Within ωB97X-D3(BJ), gaseous Sb(tBu)Cl2 (name: (tert-butyl)dichloroantimony) is found to have a distance from central Sb to ligand C of 2.154 Å, a distance from central Sb to ligand Cl of 2.339 Å, a θ_C-Sb-Cl of 96 ° and a bond angle ∠(Cl–Sb–Cl) of 98 °.